{"formula": "CH₄ on a suspended single layer of MoSe₂", "case": "coverage 0.66 per nm², intact", "xc": "r²SCAN+rVV10", "shortest nonbonded distance from adsorbate C to surface Se [Å]": 3.87, "largest change in C-H bond length on adsorption [Å]": 0.002}